AlN(10-10) slab whose top Al atoms each carry one F and whose top N atoms each carry one H, recoil ejection of Al from the surface, aluminum at a depth of 2.45 Å from the slab's highest atom, attached through 4 Al–N bonds, recoiling perpendicularly outward, 0 K, 0.93 nm² cell / r2SCAN molecular dynamics (remark: not checked against measurements) / estimated outward kinetic energy of the ejected Al atom after a recoil of 23.61 eV 1.26 eV / estimated outward kinetic energy of the ejected Al atom after a recoil of 24.86 eV 2.79 eV